First-principles data

IrSi2 [Fm-3m], on the lattice of CoSi2 | SevenNet-0 (machine-learned potential) | single-crystal elastic constant C11: 352.8 GPa | single-crystal elastic constant C12: 394.8 GPa | single-crystal elastic constant C44: -5.55 GPa
Mo2Zn2C [#194] | PET-OMAD-S (machine-learned potential) | single-crystal elastic constant C11: 167.4 GPa | single-crystal elastic constant C12: 69.65 GPa | single-crystal elastic constant C13: 99.44 GPa | single-crystal elastic constant C33: 257.0 GPa | single-crystal elastic constant C44: -2111 GPa